Compound & Space group & Theory & Wavelength (dip in reflectance) [nm] & Reflectance (dip in reflectance) [%] \\
\hline
IrRh$_2$Y$_3$ & P-3m1, no. 164 & r²SCAN & 420 & 31 \\
Sr2NiSbN & P4/mmm & r²SCAN & 430 & 33 \\
Nb$_2$HfScC$_4$ & R3m, no. 160 & r²SCAN & 440 & 38 \\
NbZr$_3$N & Pm-3m, no. 221 & r²SCAN & 490 & 52 \\
In$_2$PtRh$_3$La$_2$ & P3m1, no. 156 & r²SCAN & 570 & 53 \\
ZnPt$_2$La$_2$ & P4/mbm, no. 127 & r²SCAN & 500 & 41 \\
Zr5C3N2 & R-3m & r²SCAN & 580 & 21 \\
GaPtLa & P-6m2, no. 187 & r²SCAN & 520 & 40 \\